Computed values

- In vacancy in the interface region of Al2O3 on In-terminated InP(001), 0.2 Å into the InP from interface 1, the upper cation-terminated (001) face of InP against Al2O3, site bonded to 3 O + 2 P: HISS (remark: one site in one model; includes a wider rearrangement of the stack; not converged with the cell's size; a charge may be bound only by the small cell; the same calculation in HSE06 missed its lab check) effective correlation energy U_eff at charge state -1 -1.69 eV, effective correlation energy U_eff at charge state -2 1.60 eV
- monoclinic (P21/c) Hf0.5Zr0.5O2 with La on 3.12% of the cation sites and P on 3.12% of the cation sites, stress-free, one quasi-random Hf15Zr15LaPO64 cell: LDA (remark: not checked against measurements) energy relative to the polar orthorhombic Pca2_1 phase -19.6 meV per formula unit
- reaction of SiF3(SiH(SiH3)2) with HF in water to yield SiF4 and SiH2(SiH3)2, in pure water, 1 M undissociated molecules, continuum solvation only: DLPNO-CCSD(T)/CBS//B3LYP-D4 plus ωB97M-V/SMD solvation (remark: checked against only a few measurements; the continuum hydrates HF too weakly) ΔG at 25 °C -126.7 kJ mol⁻¹
- Zn-doped InAlP2 (P-4m2, 3.12% of Al sites substituted, 3.4×10²⁰ cm⁻³), atomically ordered alloy, neutral dopants on a regular lattice, r2SCAN cell of the dopant-free crystal: r2SCAN (remark: the same calculation in HSE06 missed its lab check) relative spin-orbit correction to the hole conductivity mass (host bands held rigid, equal hole density) 3 %
- hydroxylated (-111) surface of monoclinic HfO2 with 2.3 terminal OH/nm² and 2.3 bridging OH/nm², band of the C-H stretch of CH2 bonded to Al and C (the higher in wavenumber of 2 such; one mode per cell) at the reacting site after the step O-H* + AlEt3 → O-AlEt2* + C2H6, A_cell = 1.3 nm²: PBEsol (remark: such values missed their lab check in r2SCAN+rVV10; the product may have lower forms) harmonic vibrational frequency 2932 cm-1
- amorphous phase of In-Ga-Zn-O with 2:1:2 cation stoichiometry, O atom (bonded to 2 In and 2 Zn; 3.94 Å from the defect) at interstitial H (charge -1; as a hydroxyl; nearest metals Zn at 2.3 Å, Zn at 2.4 Å, In at 2.4 Å, Zn at 2.5 Å and Ga at 3.3 Å): HSE06 on r²SCAN geometries (remark: such values missed their lab check; a learned potential made the glass; it may ionize in a larger cell; metals trap two of the electrons, and in HSE06 such forms are almost never as stable as charge +1) ¹⁷O QCC (C_Q) 2.25 MHz
- a Ge vacancy near the interface of pseudomorphic Si0.5Ge0.5 on Si(001), 7.7 Å into the Si0.5Ge0.5 from interface 1, at a site bonded to 3 Ge + 1 Si: TASK (remark: one site in one model; a nearby site is lower; a lower state of another sort isn't counted; the same calculation in HSE06 missed its lab check) effective correlation energy U_eff at charge state 0 0.64 eV
- Al (Fm-3m), He migration by the interstitial mechanism: RPBE on rescaled r²SCAN geometries (remark: not checked against measurements) 3D migration energy barrier Em without zero-point correction 0.11 eV, ZPE-corrected 3D migration barrier (ZPE from r2SCAN) 0.07 eV
- GaN (P63mc), Ca on Ga's site at the threading screw (c-type) dislocation, Burgers vector [0001], line along [0001], lowest core structure found, one defect per 10.4 Å of line: r2SCAN (remark: not checked against measurements) +1/0 charge-state transition energy at the dislocation core, referenced to the bulk valence band edge 1.11 eV, 0/-1 charge-state transition energy at the dislocation core, referenced to the bulk valence band edge 1.33 eV, (0/-1) transition level above the bulk valence band maximum for the defect in bulk material 0.14 eV
- a single Re adatom on bare α-quartz SiO2(0001), closed by siloxane bridges: r²SCAN+rVV10 (remark: this method missed its lab check on metal adatoms; the adatom is metastable, as it's lower once it enters or rearranges the surface) ΔE_ads from the free atom (negative = exothermic) -0.162 eV
- bulk ZnO (P63mc) in which molybdenum occupies 6.25% of the zinc positions (impurity density 2.6×10²¹ cm⁻³), neutral dopant superlattice, lattice fixed at the undoped r2SCAN value, Cs site, without SOC: HSE06 on r²SCAN geometries (remark: this method missed its lab check; another form is close in energy, and other methods may prefer it) Burstein–Moss shift of the undoped host at the same electron concentration in the rigid-band approximation 1.999 eV, rigid-band electron optical effective mass of the undoped host at equal carrier density 0.550 m₀, unscreened intraband plasma energy ħω_p of the dopant-free host with the Fermi level rigidly shifted to the same electron density 2.57 eV
- zinc telluride, point defect N_{Te}, Td configuration in charge state -1: PBEsol at r²SCAN's lattice average N–Zn bond length (4 bonds of the defect N, 64-site supercell, single k-point) 1.990 Å
- intermediate of aqueous H2O2-mediated Si–Si bond oxidation in SiH(SiH3)2-SiH3, a cluster model of Si, 4 further explicit waters, etchant at 1 mol/L, multistep oxidation; at this point: with the bond whole: ωB97M-V/SMD//B3LYP-D4 Wiberg bond order (WBO) of the silicon–silicon bond to the leaving group 0.96, intrinsic atomic orbital partial charge on the central silicon atom -0.01 e, leaving Si atom charge (IAO) 0.51 e
- indium gallium zinc oxide (R3m), point defect W_{In}, ordered approximant, q = +2 defect with 1 unpaired e⁻, 1E20 defects/cc, free-carrier scattering not included: PBEsol (partly with r²SCAN force constants) + T-matrix and Boltzmann transport (remark: the same calculation in r2SCAN missed its lab check on dopants that give free carriers; the defect's scattering is probably a little low; leaves out scattering by the defect's spin or reorientation; the change in the bonds probably reaches beyond the atoms calculated; the real, disordered material conducts heat much less well; sensitive to a small gap between the defect's levels) average rate of phonon scattering by defects at 0.5 THz from bond-stiffness changes alone 0.064 ns⁻¹, average rate of phonon scattering by defects at 1 THz from bond-stiffness changes alone 1.2 ns⁻¹, average rate of phonon scattering by defects at 1.5 THz from bond-stiffness changes alone 11 ns⁻¹, average rate of phonon scattering by defects at 2 THz from bond-stiffness changes alone 100 ns⁻¹, average rate of phonon scattering by defects at 3 THz from bond-stiffness changes alone 53 ns⁻¹, average rate of phonon scattering by defects at 4 THz from bond-stiffness changes alone 96 ns⁻¹
- reaction [WO3(C6H4O2)(H2O)]²⁻ + C6H6O2 ⇌ [WO2(C6H4O2)2]²⁻ + 2 H2O in aqueous solution, ligand, in any protonation state: catecholate: LC-ωPBE-D3(BJ)/SMD//B3LYP-D4 with no outer waters (remark: not checked against measurements, and ωB97M-V/SMD's mean absolute error on binding constants is 9.3 log units) log Keq at 25 °C 8.0
- scandium trialuminide (Pm-3m), L1_2 structure, uniaxial strain normal to (111), lateral lattice fixed: r2SCAN frequency of the softest non-translational phonon mode in a small supercell under 15% tensile strain (negative values denote imaginary modes) 1.51 THz
- rutile titanium dioxide (P4_2/mnm), point defect Tc_{Ti}, charge +1, spin 1, about C2 symmetry, nucleus: O with 1 Tc at 1.90 Å and 2 Ti at 2.03 to 2.07 Å, 1.9 Å from the atom with the most spin, mean of 2 alike: r²SCAN on HSE06 geometries ¹⁷O quadrupole coupling constant -1.59 MHz, spin-up minus spin-down electron count in the atom's Voronoi cell 0.038 electrons
- silicon, V_{Si}–Bi_{Si}, charge -1, spin 1, about C3v symmetry, nucleus: Si with 3 Si at 2.34 Å and 1 Bi at 2.71 Å, 4.51 Å from the atom with the most spin, mean of 3 alike: r²SCAN on HSE06 geometries spin-up minus spin-down electron count in the atom's Voronoi cell 0.055 electrons
- dissociation of adsorbed SiH4 into SiH3* and H* on Si-terminated CoSi2(111) bearing 6.3 CH2CHCH2 per nm², lateral cell area: 1.12 nm²: rev-vdW-DF2 (remark: not checked against measurements; the surface itself rearranges; the layer rearranges into a higher form than its reference, and a lower one may exist; the search may have missed a lower arrangement of the layer) ΔE_rxn (species adsorbed separately) 0.41 eV
- abstraction reaction NH2 + Sc(N(CH3)2)3 → Sc(CH3NCH2)(N(CH3)2)2 + NH3 (gas phase): transition-state theory with Eckart tunneling on PW6B95-D3(BJ)//ωB97X-D3(BJ) (remark: not checked against measurements; in ωB97M-V at 300 °C it's limited by collisions, so only an upper bound; overstated, as the saddle lies below the reactants) log10 of the high-pressure-limit rate constant (cm³ molecule⁻¹ s⁻¹) at 100 °C -9.2, log10 of the high-pressure-limit rate constant (cm³ molecule⁻¹ s⁻¹) at 200 °C -9.2, log10 of the high-pressure-limit rate constant (cm³ molecule⁻¹ s⁻¹) at 300 °C -9.1, log10 of the high-pressure-limit rate constant (cm³ molecule⁻¹ s⁻¹) at 400 °C -9.1
- the reaction AlH(CH3)2* → AlH(CH3)* + CH3* on Al-terminated Al3Ti(110) precovered with 15.0 F per nm², 1.4 nm² cell: rev-vdW-DF2 (remark: this method missed its lab check on clean surfaces' barriers; the surface itself rearranges; the layer rearranges into a lower form than its reference; the layer has a lower arrangement that the search missed; the barrier may be too high, as the path starts above the reactants' lowest state; the saddle has no imaginary mode on a rigid slab; the layer rearranges into a higher form than its reference, and a lower one may exist; may include a further rebuilding of the surface; the saddle is mainly another motion than the bond's breaking) reverse barrier referenced to the products adsorbed separately 2.88 eV
- the reaction Ni(CH2CHCH2)2(g) + 14/15 Si3H8(g) → NiSi2(s) + 4/5 SiH3CH2CHCH2(g) + 9/5 C2H4(g) + 29/15 H2(g): rev-vdW-DF2 (remark: this method missed its lab check, putting depositions too far uphill) electronic reaction energy ΔEr -2.23 eV, free energy change of the reaction at 200 °C, 1 bar of each gas -3.70 eV, free energy change of the reaction at 300 °C, 1 bar of each gas -4.00 eV, free energy change of the reaction at 400 °C, 1 bar of each gas -4.30 eV
- amorphous phase of In-Ga-Zn-O with 1:3:2 cation stoichiometry, O atom (of a hydroxyl; neighbours Zn at 2.00 Å (which has 5 O), In at 2.26 Å (4 O); H at 0.965 Å; 0.97 Å from the defect) at interstitial H (charge -1; as a hydroxyl; nearest metals Ga at 2.4 Å, Zn at 2.4 Å, In at 2.7 Å, Ga at 3.0 Å and Ga at 3.0 Å): r2SCAN (remark: not checked against measurements; a learned potential made the glass; metals trap two of the electrons, and in HSE06 such forms are almost never as stable as charge +1; without the cell's charged background, about 0.2 eV higher per unit of positive charge; with the core hole its sign may differ) O 1s XPS binding energy shift (initial-state approximation) referenced to the mean of all O sites in the defect-free film 0.24 eV, initial-state O 1s core-level shift (CLS) from the same atom's binding energy in the pristine structure 0.70 eV
- clean Rh(111), Pt atom (in C8H13Pt; bonded to 7 C) of the adsorbed product of the step Pt(MeCp)Me3 → Pt(MeCp)Me2* + Me*, at a coverage of 1.01/nm²: PBEsol ΔSCF on r²SCAN+rVV10 geometries (remark: its lab check passed, but had no case like this; its calibration, in a metal, may not carry over; the product may have lower forms; a charge-transfer final state, so the main line may lie higher; about the mean of a spin-split line; less sure for a transition metal in a compound) Pt 4f7/2 binding energy (referenced to the Fermi level, calibrated to one measured line) 71.40 eV
- missing O atom near the interface of amorphous ZrO2 with amorphous SiO2, 0.3 Å deep in a-ZrO2, measured from interface 1: HISS (remark: one site in one model; a metastable level in HSE06; the same calculation in HSE06 missed its lab check) thermodynamic transition level ε(+1/0) relative to the valence band maximum of amorphous ZrO2 3.05 eV
- gaseous RhBrCl2: ωB97M-V//ωB97X-D3(BJ) (remark: a ground state's spin is unsure) spin-state energy of the triplet with respect to the singlet 5.2 kJ mol⁻¹, energy of the quintet relative to the singlet 30.9 kJ/mol
- dissociation of adsorbed HCHO to adsorbed HCO and H on Mo(110) with 2.3 preadsorbed acetylacetonate ligands per nm², 1.75 nm² cell, acac: acetylacetonate: harmonic transition-state theory on r²SCAN+rVV10//rev-vdW-DF2 (remark: the same calculation in rev-vdW-DF2 missed its lab check on clean surfaces' barriers; the layer rearranges into a higher form than its reference, and a lower one may exist; the layer has a lower arrangement that the search missed) log10 of the backward rate constant in site⁻¹ s⁻¹ at 300 °C and unit coverages 5.6
- amorphous phase of In-Ga-Zn-O with 1:4:1 cation stoichiometry, O atom (bonded to 3 Ga; 3.45 Å from the defect) at interstitial H (charge +1; as a hydroxyl; nearest metals Ga at 2.3 Å, Zn at 2.4 Å, Zn at 2.4 Å, Ga at 2.7 Å and Ga at 3.0 Å): HSE06 on r²SCAN geometries (remark: such values missed their lab check; a learned potential made the glass) ¹⁷O QCC (C_Q) 5.74 MHz
- pristine (110) face of RuAl, ordered monolayer of the phosphonic acid C4H11O3P (R-PO(OH)2 → RPO3H* + ½ H2, R = butyl), 2-molecule cell, 3.19 molecules/nm²: BEEF-vdW on rev-vdW-DF2 geometries (remark: not checked against measurements; r2SCAN+rVV10's magnetism here may be an artefact) per-molecule reaction energy ΔEr (from the uncoated surface and gaseous reactant, ΔEr < 0 favorable) -1.81 eV, bare-substrate work function 4.91 eV
- pristine (001) facet of C54-type TiSi2, F atom (bonded to Si, and to Ti of the surface) of intact adsorbed SiF2, at a coverage of 0.64/nm²: PBEsol ΔSCF on r²SCAN+rVV10 geometries (remark: its lab check passed, but had no case like this; the thin slab distorts; the surface is metastable, as it has a lower form; a bond of the surface opens) F 1s binding energy (referenced to the Fermi level, calibrated to one measured line) 685.97 eV
- amorphous phase of In-Ga-Zn-O with 3:2:1 cation stoichiometry, O atom (bonded to 2 In, 1 Ga and 1 Zn; 3.06 Å from the defect) at an O vacancy holding one H (charge -1; as H on metal; the missing O was bonded to 1 In, 2 Ga and 1 Zn; nearest metals Ga at 1.8 Å, Ga at 2.2 Å, In at 2.5 Å, Ga at 3.0 Å and Zn at 3.2 Å): LAK on r²SCAN geometries (remark: such values missed their lab check; a learned potential made the glass; it may ionize in a larger cell; metals trap two of the electrons, and in HSE06 such forms are almost never as stable as charge +1; includes a lasting rearrangement of the glass) ¹⁷O QCC (C_Q) 3.07 MHz
- diffusion of the Si self-interstitial along the coincidence interface of C54 TiSi2(001) with N-terminated TiN(111), surface meshes matched 7:19, azimuthal rotation 4.2°, epitaxial strains in TiN of -3.1% and -3.6%, Miller indices for a < b < c: PBEsol (remark: the same calculation in r2SCAN missed its lab check; an idealized interface) segregation energy relative to the same defect in bulk TiSi2 (negative = favourable) -2.14 eV